First-principles data

When Rh3Bi2S2 (C2/m) is calculated with r2SCAN, the interband part of Im ε(ω) at a photon energy of 0.5 eV is 34, the interband part of Im ε(ω) at a photon energy of 0.75 eV is 36, the interband part of Im ε(ω) at a photon energy of 1 eV is 26, the interband part of Im ε(ω) at a photon energy of 1.25 eV is 24, the interband part of Im ε(ω) at a photon energy of 1.5 eV is 24 and the interband part of Im ε(ω) at a photon energy of 2 eV is 22.
We ran r2SCAN on orthorhombic In13Ir4Ba2 (Cmc2_1, no. 36) and found that its n(In 5p) per atom summed over filled states is 2.1 and its indium 5p band centre (filled states only, Fermi level at zero) is -3.31 eV.
We ran r²SCAN+rVV10 on C12H10Na2O6P2 (C2/c) and found that its hole effective mass mh* at 24° from the (100) normal is 13 m0, its m*h,b is 15 m0 and its effective mass of holes at 24° to the c-axis is 27 m0.
When triclinic PdNb3Ti2 (P-1, no. 2) is calculated with r2SCAN, the bulk modulus is 151 GPa.
We ran r2SCAN on orthorhombic AlAu3Zr2 (Fmmm, no. 69) and found that its bare conduction-electron plasma energy Ep is 4.72 eV, its minimum principal-axis bare plasma energy ħω_p,min is 2.93 eV, its energy of the lowest plasmon mode is 13.25 eV, its LSPR quality factor −ε′/ε″ (λ = 633 nm) is 0.27, its absorptance averaged over the solar spectrum in the opaque limit is 39 % and its visible transmittance T_vis at a film thickness of 10 nm is 22 %.
We ran r2SCAN on orthorhombic ScLa2Ge2 (Immm, no. 71) and found that its mean Bader basin volume V_Bader of La is 26.2 Å3, its mean Bader basin volume V_Bader of Sc is 18.1 Å3 and its mean Bader basin volume V_Bader of Ge is 31.1 Å3.
When monoclinic Ga2CaS4 (P2_1/c, no. 14) is calculated with r²SCAN with spin–orbit coupling, the spin splitting of the valence band is 0.00 meV, the VB spin-splitting coefficient α is 0.00 eV Å, the spin splitting ΔCB is 0.00 meV and the conduction-band spin-splitting constant α is 0.00 eV Å.
When monoclinic NpSc2Cs3S6 (C2/m, no. 12) is calculated with r²SCAN+rVV10, the average volume per atom is 27.1 A^3/atom.
We ran HSE06 on rhombohedral TiNiBi2O6 (R3, no. 146) and found that its largest sphere-integrated Ni moment magnitude is 1.71 μB.
We ran r2SCAN on tetragonal InZn12 (I4/mmm, no. 139) and found that its resistivity–mean free path product along the worst axis is 9.23 ×10⁻¹⁶ Ω m².
When rhombohedral BaTl2S2 (R-3m, no. 166) is calculated with r²SCAN+rVV10, the energy separation between the two highest valence bands is 1.23 eV.
We ran r²SCAN with spin–orbit coupling on Cu3NbSe2S2 (Cmm2) and found that its spin splitting of the valence band is 3 meV, its VB spin-splitting coefficient α is 0.10 eV Å, its spin splitting ΔCB is 0.00 meV and its conduction-band spin-splitting constant α is 0.07 eV Å.